ωB97M-V/SMD//B3LYP-D4 predicts that H3PO4-mediated Si–O bond scission in aqueous Si(OH)3-OTi(OH)3 (a molecular model of titanium silicate) (1 M etchant, 3 more waters treated explicitly, associative channel) (remark: this method missed its lab check; includes the metal's uptake of water; the metal may hold too few waters; forms with a further bridge, which can be much lower, were left out) has a ΔEel(separated reactants → reactant complex) of -71.4 kJ mol⁻¹, an electronic energy of TS1 (Si–O bond formation) relative to the isolated reactants of -23.7 kJ mol⁻¹, a ΔE_elec of the first intermediate (adduct) vs. separated reactants of -30.7 kJ mol⁻¹, a relative electronic energy of TS2 (H transfer, separated reactants as zero) of -1.1 kJ mol⁻¹, an electronic energy of the addition intermediate Int2 relative to the separated-reactant asymptote of -26.6 kJ mol⁻¹ and an electronic energy of the third transition state (Si–O bond breaking with hydrogen transfer) with respect to the isolated reactants of -6.4 kJ mol⁻¹. detailed balance with unit sticking on RPBE//rev-vdW-DF2 predicts that (CH3)3CNH2 on Si-terminated tetragonal WSi2(112) (remark: the same calculation in rev-vdW-DF2 missed its lab check on binding energies) has a common logarithm of the desorption rate coefficient k_des in s⁻¹ at 200 °C of 12.2, a common logarithm of the desorption rate coefficient k_des in s⁻¹ at 300 °C of 13.0 and a common logarithm of the desorption rate coefficient k_des in s⁻¹ at 400 °C of 13.6. RPBE ΔSCF on r2SCAN+rVV10 geometries gives an F atom (bonded to Si of the surface; one of 2 alike) of reacted octafluorocyclobutane (split into C4F6 (with no bond to the surface) and 2 × F (on Si)) on bare NiSi (010) substrate (Pnma axes, b < a, c) (at a coverage of 0.89/nm²) (remark: its lab check passed, but had no case like this; the thin slab distorts; the surface is metastable, as it has a lower form; other products may be lower) a F 1s binding energy (referenced to the Fermi level, calibrated to one measured line) of 684.98 eV. transition-state theory on ωB97M(2)//PBE0-D3(BJ) with Lindemann falloff gives the gas-phase reaction Al(dmap)I2 → Al(CH3N(CH2)CH2CH(CH3)O)I + HI (dmap: 1-dimethylamino-2-propoxide) (remark: the same calculation in ωB97M-V missed its lab check on main-group rates; the saddle lies below the separated products; a bond opens before this saddle, over an unknown barrier) a log k upper limit (base 10, k in s⁻¹) at 300 °C and 100 Pa N2 of -12.7. rev-vdW-DF2 predicts that Ru(cyclo[CH2CHCHCHCHCH])(CO)3 adsorbed on Ru/Si-terminated CsCl-type RuSi(110) has a d(Ru_ads–Si_surf), shortest of 2.29 angstrom, a shortest bond from adsorbate Ru to surface Ru of 2.80 angstrom, a d(C_ads–Ru_surf), shortest of 1.96 angstrom, a longest carbon-carbon bond length in the adsorbate of 1.54 angstrom, a maximum Ru–C bond distance in the adsorbate of 2.25 angstrom and a maximum C–O bond distance in the adsorbate of 1.18 angstrom. transition-state theory with Eckart tunneling on ωB97M-V//ωB97X-D3(BJ) gives the gas-phase protolysis Rh(acac)3 + HI → Rh(acac)2I + Hacac (Hacac: acetylacetone (enol), acac: acetylacetonate) (remark: this method missed its lab check on rates) a decadic logarithm of the fraction of reactive collisions in the infinite-pressure limit at 100 °C of -14.5, a decadic logarithm of the fraction of reactive collisions in the infinite-pressure limit at 200 °C of -12.3, a decadic logarithm of the fraction of reactive collisions in the infinite-pressure limit at 300 °C of -10.8 and a decadic logarithm of the fraction of reactive collisions in the infinite-pressure limit at 400 °C of -9.8. r2SCAN gives an In atom (neighbours O at 2.05, 2.06, 2.18, 2.19 and 2.30 Å; nearest metal Zn at 3.07 Å; 3.55 Å from the defect) at interstitial H (charge 0; as H on metal; nearest metals Zn at 1.7 Å, Zn at 2.0 Å, Zn at 3.0 Å, Zn at 3.2 Å and In at 3.3 Å) in non-crystalline In–Ga–Zn oxide with [In]:[Ga]:[Zn] = 1:1:4 (remark: a learned potential made the glass; the structure isn't a minimum in HSE06; this form is never the stable one in HSE06) a s-orbital spin population in the atom's PAW sphere of -0.001 electrons, a p spin population ρp inside the atom's PAW sphere of 0.000 electrons and an on-site d spin population (PAW sphere) of 0.000 electrons. r2SCAN gives an O atom (bonded to 2 In and 1 Zn; 3.16 Å from the defect) at interstitial H (charge -1; as H on metal; nearest metals Zn at 1.7 Å, In at 1.8 Å, Ga at 3.0 Å, Zn at 3.0 Å and Ga at 3.5 Å) in a-InGaZnO4 obtained at a quenching rate of 270 K ps⁻¹ (remark: such values missed their lab check; a learned potential made the glass; usually not the lowest form at this charge) a C_Q(¹⁷O) of 5.56 MHz and an EFG tensor asymmetry of 0.80. r2SCAN predicts that a suspended (100)-oriented film, 3.94 nm in thickness, of Mo (molybdenum) in Im-3m (at 300 K, for charge transport in the [001] direction in a slab of 25 atomic planes) (remark: not checked against measurements) has a width-normalised Sharvin conductance GSh/W of 39.8 G₀/nm, a ballistic conductance per unit area of 0.782 ×10¹⁵ S/m², a specific ballistic conductance (G/A) divided by its bulk value of 0.635 and a conductivity ratio σ/σ_bulk assuming equal, constant relaxation times of 0.430. PBEsol predicts that gallium at the aluminum position in alpha-aluminium oxide (relaxed off-site Ga configuration, -2 charge state) has an interatomic distance from Ga to each of its 3 nearest O among the neighbours of Ga and of its original site of 2.09 angstrom, a longitudinal force constant between Ga and each of the 3 nearest O atoms neighboring it or its starting site of 4.3 eV/Å², a gallium–oxygen separation for the 4th to 6th nearest O atoms in the combined coordination environment of Ga and its original site of 2.50 angstrom and a k_stretch(Ga–O) for the 4th–6th closest O to Ga among those adjacent to it or to its initial site of 0.8 eV/Å². ωB97X-D3(BJ) predicts that gaseous PtCl2(CO) (name: carbonyldichloroplatinum) has a Hirshfeld atomic charge of Pt of 0.42 e, a Hirshfeld partial charge on each chlorine atom of -0.27 e and a sum of Hirshfeld atomic charges over the CO ligand of 0.12 e. optB88-vdW//rev-vdW-DF2 predicts that OH on CO/Rh(111) at a precoverage of 6.0 CO/nm² (1.01 nm² surface supercell) (remark: the same calculation in rev-vdW-DF2 missed its lab check on clean surfaces) has an energy of formation from H2O(g) and H2(g) of -0.10 eV and a ΔΔE_ads vs. clean surface (positive = weaker binding) of -0.05 eV. harmonic transition-state theory on RPBE//rev-vdW-DF2 predicts that the reaction TiCp2* → Ti(Cp)* + (Cp)* on Si-terminated C54-TiSi2(111) (remark: DFT didn't follow the whole path) has a log10(k1/s⁻¹), forward step, T = 200 °C of -0.4, a log10(k1/s⁻¹), forward step, T = 300 °C of 1.8 and a log10(k1/s⁻¹), forward step, T = 400 °C of 3.4. r2SCAN predicts that near-interfacial V_O defect containing 2 added H atoms, a-Al2O3 on a-InGaZnO4 (5.1 Å deep in a-Al2O3, measured from interface 2) (remark: one site in one model; shallow levels aren't counted; the passivant doesn't stay bonded at the defect; includes a wider rearrangement of the stack) has a charge state stable throughout the band gap of amorphous InGaZnO4 of 4 e. scalar-relativistic Hartree-Fock gives an isolated Si⁰–Cu⁰ atom pair (lowest-energy electronic solution found, classical scattering integral over the repulsive part of the pair potential, energy as ECM) (remark: not checked against measurements) a momentum transfer cross-section σmt at a collision energy of 100 eV of 2.85 Å², a momentum transfer cross-section σmt at a collision energy of 300 eV of 1.75 Å², a momentum transfer cross-section σmt at a collision energy of 1000 eV of 0.878 Å² and a momentum transfer cross-section σmt at a collision energy of 3000 eV of 0.409 Å². r2SCAN ΔSCF on r2SCAN+rVV10 geometries gives a Cl atom (in Cl3HOW; bonded to W; accepting an H bond from O) of the adsorbed product of the step O-WCl4* + H2O → O-WCl3(OH)* + HCl (earlier: WCl5 binds at O-H and loses Cl as HCl) on (101) face of alpha-cristobalite SiO2 carrying 4.9 hydroxyls per square nanometre as single silanols (at a coverage of 0.61/nm²) (remark: its lab check passed, but had no case like this; the product may have lower forms) a Cl 2p3/2 core-level binding energy (CLBE, from the surface's pre-adsorption vacuum level, aligned to one measured peak) of 204.38 eV.